First-principles data

IrSi (Pnma), Ir_Si–V_Si defect complex
functional: r2SCAN meta-GGA
remark: not checked against measurements; the perfect crystal would probably distort at 0 K; the crystal distorts easily, so it may depend on the cell; may not be converged with the cell's size
binding energy (positive if they attract) (Si vacancy and Ir on Si's site): 0.55 eV